Computed values

When Ru on B's site in Al7BN8 [Cm] (an ordered alloy) is calculated with DD-RSH-CAM, the zero phonon line (hole capture at charge -1) is 3.23 eV, the relaxation energy (hole capture at charge -1) is 0.79 eV, the mean phonon energy (hole capture at charge -1) is 78 meV, the lower bound on the Huang Rhys factor (hole capture at charge -1) is 10.2, the classical barrier to nonradiative capture (hole capture at charge -1) is 1.88 eV and the emission peak if radiative (hole capture at charge -1) is 2.44 eV. When the gas-phase dissociative ionization e⁻ + TiCpCl → TiCl⁺ + Cp + 2 e⁻ is calculated with ωB97M-V//ωB97X-D3(BJ) (remark: not checked against measurements; unsure, as CCSD(T) disagrees), the thermochemical threshold energy at 0 K is 11.51 eV. When an O atom (neighbours Zn at 2.05 Å (which has 4 O), In at 2.09 Å (5 O), In at 2.19 Å (4 O); 2.15 Å from the defect) at an O vacancy (charge +1; the missing O was bonded to 4 In; nearest metals In at 1.7 Å, In at 2.2 Å, In at 2.3 Å, In at 2.4 Å and Zn at 3.7 Å) in amorphous In-Ga-Zn oxide (In:Ga:Zn = 5:1:6) is calculated with r²SCAN (remark: not checked against measurements; a learned potential made the glass; it may ionize in a larger cell; this form is never the stable one in HSE06), the isotropic ¹⁷O hyperfine coupling is -81.0 MHz, the principal ¹⁷O hyperfine value (smallest in size) is -71.0 MHz, the principal ¹⁷O hyperfine value (middle in size) is -71.0 MHz and the principal ¹⁷O hyperfine value (largest in size) is -99.0 MHz. When a free-standing (010) film of 8 cation layers cut from antipolar orthorhombic (Pbca) Hf0.5Zr0.5O2 (indexed on a 10.0 × 5.2 × 5.1 Å cell, Hf and Zr in alternate planes, bare) is calculated with r2SCAN+rVV10 (remark: not checked against measurements), the mean bond length of O bound to 2 cations (at the face with the lower vacuum level) is 1.99 Å, the mean Bader charge of O bound to 2 cations (at the face with the lower vacuum level) is -1.23 e, the mean bond length of O bound to 3 cations (at the face with the lower vacuum level) is 2.14 Å and the mean Bader charge of O bound to 3 cations (at the face with the lower vacuum level) is -1.34 e. We ran r2SCAN-D4//ωB97X-D3(BJ) on Br-atom loss on electron ionization of gaseous YOBr (products: YO⁺ + Br + 2 e⁻) (remark: not checked against measurements) and found that its thermochemical threshold energy at 0 K is 10.24 eV. We ran r2SCAN+rVV10 on SiMe3Cl adsorbed on TiN(111), with a full layer of NH in the places of the next N (coverage 1.08 per nm², intact) (remark: not checked against measurements; an idealized termination) and found that its adsorption energy (negative if bound) is -0.48 eV. We ran PBE0-D3(BJ)//ωB97X-D3(BJ) on the gas-phase dissociative ionization e⁻ + SiCpCl2 → SiCl2⁺ + Cp + 2 e⁻ (remark: not checked against measurements) and found that its thermochemical threshold energy at 0 K is 10.87 eV. When the inclusion of four cubically stacked layers on (0001) in Ti [P63/mmc] (both faces together) is calculated with r²SCAN (remark: not checked against measurements), the fault energy is 653 mJ/m² and the fault energy before relaxation is 670 mJ/m². When polar orthorhombic HfO2 (space group 29) with cation-site Y at 6.25% and compensating O vacancies on 1.56% of the O sublattice (zero external stress, one special quasi-random Hf30Y2O63 cell, domain-wall-free switching with interchange of the spacer and polar layers) is calculated with r2SCAN+rVV10 (remark: this method missed its lab check; another path to the same state is lower; real films switch at far lower fields), the intrinsic coercive field from the path's steepest slope (forward) is 17.4 MV/cm and the intrinsic coercive field from the path's steepest slope (backward) is 14.9 MV/cm. When N atom adsorption on the (0001) surface of hexagonal Ru [P63/mmc, hexagonal] ((01-19) vicinal, no reconstruction, terraces averaging 10.5 Å in width separated by alternating A- and B-type steps, coverage of one N per 8.1 Å of step, N adsorbed in an fcc hollow at the close-packed A-step with a square microfacet, binding to 2 Ru in the terrace and 1 Ru at the bottom of the step) is calculated with GGA-PBEsol (remark: not checked against measurements; on a coarse k-mesh; may be a saddle), the energy above its best site at the step is 0.99 eV. We ran transition-state theory on CCSD(T)//PBE0-D3(BJ) with Lindemann falloff on the gas-phase reaction Rh(EtCp)(cod) → RhH(cod) + cyclo[C(CHCH3)CHCHCHCH] (cod: 1,5-cyclooctadiene) (remark: the same calculation in ωB97M-V missed its lab check on main-group rates) and found that its log10 of the rate constant in s⁻¹ (300 °C, in 100 Pa of N2) is -17.1. We ran PBEsol + non-self-consistent spin-orbit coupling on rescaled r2SCAN geometries on a free-standing 1.74 nm thick (110) film of Ag [Fm-3m] (12 atomic layers, 300 K, current along [1-10]) (remark: not checked against measurements) and found that its ballistic conductance per width (Fermi level shifted by -0.2 eV) is 20.5 G₀/nm, its ballistic conductance per width (Fermi level shifted by -0.1 eV) is 21.0 G₀/nm, its ballistic conductance per width (Fermi level shifted by +0.1 eV) is 21.5 G₀/nm and its ballistic conductance per width (Fermi level shifted by +0.2 eV) is 21.2 G₀/nm. When one CO molecule in densified a-SiO2 (at one cell's limiting aperture, a ring window of 7 Si and 7 O atoms, centered 2.03 Å from the closest atom of the undeformed glass, nearest contact C–O 2.41 Å) is calculated with r2SCAN+rVV10 (remark: not checked against measurements; the glass is a bond-switching model), the barrier to permeation (highest point of the easiest path through the glass, relative to the free gas) is 1.84 eV, the barrier to diffusion (highest point of the easiest path through the glass, relative to the lowest site) is 1.94 eV and the zero-point correction to the barrier to permeation is 0.07 eV. We ran B2GP-PLYP-D3(BJ)//ωB97X-D3(BJ) on bond scission in a free AsH2(SH) molecule to form AsH2 and SH (remark: not checked against measurements) and found that its bond dissociation energy at 0 K is 2.50 eV. When the reaction MoH2Cp2(g) + 10 H2O(g) → Mo(s) + 10 CO(g) + 16 H2(g) is calculated with CCSD(T) with measured sublimation enthalpies, the reaction enthalpy at 298 K is 10.69 eV. We ran transition-state theory on r2SCAN+rVV10 on the reaction Mo(CO)6 → Mo(CO)5* + CO* at a full inhibitor layer of 1,3-dimethylimidazol-2-ylidene (bound by IMe → C5H7N2* + ½ H2; 3.4 per nm²) on bare W(110) (1.48 nm² cell, gas at 10 Pa) (remark: not checked against measurements; from a constrained structure, not a true saddle; other bonds change too; the top may be a constrained point on the way into the layer; with estimated vibrations) and found that its log10 of the net rate per site in s⁻¹, ignoring competing reactions (150 °C) is 3.2, its log10 of the net rate per site in s⁻¹, ignoring competing reactions (250 °C) is 2.5 and its log10 of the net rate per site in s⁻¹, ignoring competing reactions (350 °C) is 2.0. We ran HSE06-D3(BJ)//r2SCAN+rVV10 with a CCSD(T) cluster correction on the etch step ClF(g) → Cl (on the site's own Si) + F (on the site's own Si), with the surface's Si-Si (the named bond) and Si-F parted (the first reaction of ClF near the Si-Si back bond of (*Si)3SiF) on Si(111) with one F bonded to every outermost Si atom (lateral cell area of 1.15 nm²) (remark: not checked against measurements) and found that its adsorption energy before reaction (negative if bound) is -0.08 eV and its reaction energy (from the separated reactants to the product) is -3.86 eV. When a Si vacancy defect (Vac_{Si}) in rhombohedral CaSi2 [R-3m, rhombohedral] is calculated with RPBE (remark: the same calculation in r2SCAN missed its lab check on diffusion in compounds), the migration barrier (in the basal plane) is 0.25 eV and the activation energy of diffusion, formation plus migration (in the basal plane, stoichiometric crystal at 300 °C) is 1.07 eV. When CNH on the γ-TiAl(110) surface terminated by Al is calculated with optB88-vdW//rev-vdW-DF2 (remark: the same calculation in rev-vdW-DF2 missed its lab check), the formation energy (against CH4(g), NH3(g) and H2(g)) is 1.09 eV. We ran optB88-vdW//rev-vdW-DF2 on *CH3CH2C → *CH3CHC + *H on NiSi2(111) (Si-terminated) (remark: the same calculation in rev-vdW-DF2 missed its lab check) and found that its activation barrier from the adsorbed reactant is 0.86 eV. We ran ωB97M-V without VV10//ωB97X-D3(BJ) on gaseous PO2(OH) (name: hydroxodioxophosphorus) and found that its dipole moment is 3.25 D. When one Hf atom on free-standing monolayer h-BN with a six-atom hole (one ring) (relaxed adsorbed position, 66 atoms per periodic cell of the sheet) is calculated with HSE06+rVV10 on r2SCAN+rVV10 geometries, the highest filled level relative to the vacuum (on the atom's side) is -5.00 eV and the lowest empty level relative to the vacuum (on the atom's side) is -3.23 eV. When the gas-phase reaction [Bi(OtBu)3]2 → 2 Bi(OtBu)3 is calculated with r2SCAN-D4//PBE0-D3(BJ) (remark: not checked against measurements), the dissociation enthalpy at 298 K is 59.5 kJ/mol. We ran HSE06 on r2SCAN geometries on a Zn atom (bonded to 5 O at 2.01 to 2.30 Å) in a-In–Ga–Zn–O with cation ratio In:Ga:Zn = 1:2:1 (quenched sample no. 1, free of defects) (remark: such values missed their lab check; a learned potential made the glass; the sign means little, as η is near 1) and found that its quadrupole coupling C_Q of ⁶⁷Zn is -20.0 MHz.